Calculated properties

[DFT (r2SCAN)] Y2PdPt4Al3 (space group P-4m2, No. 115): volume = 18.3 Å³ per atom
[r2SCAN+U+rVV10] CoSb2S2O4F12 (space group P-1, No. 2): electron density of states mass = 8.3 m_e, effective density of conduction states at 300 K = 6e+20 per cm³, distance to the next conduction band of its spin = 0.05 eV, distance to the conduction bottom of the other spin = 0.01 eV, hole density of states mass = 19 m_e, effective density of valence states at 300 K = 2e+21 per cm³
[DFT (r2SCAN)] La4PtSn (space group P21/m, No. 11): volume = 33.4 Å³ per atom
[DFT (r2SCAN)] NiVSe2 (space group P21/m, No. 11): field gradient Vzz (Ni) = 1.78 ×10²¹ V/m², field gradient's asymmetry (Ni) = 0.29, quadrupole coupling size (Ni) = 6.96 MHz, highest NQR line (Ni) = 3.53 MHz, field gradient Vzz (V) = -1.71 ×10²¹ V/m², field gradient's asymmetry (V) = 0.62
[DFT (r2SCAN)] Fe7Ir (space group I4/mmm, No. 139): magnetisation = 2.39 T, spin polarisation at Fermi level = -58 %
[r2SCAN+U] BaGaWO5 (space group C2/c, No. 15): energy of formation = -2.49 eV per atom
[DFT (r2SCAN)] BeAs2 (space group P21/c): bulk modulus = 71 GPa
[r2SCAN+rVV10 shifted to the HSE06 gap] C14H18Cl2N2O2Ti (space group Cc): onset of direct absorption at 1 per μm = 4.54 eV, calculated onset above band gap = 0.05 eV, onset of direct absorption at 10 per μm = 4.68 eV, direct absorption at 589 nm = 0.00 per μm, efficiency of an ideal solar cell 0.5 μm thick by direct absorption = 0.0 %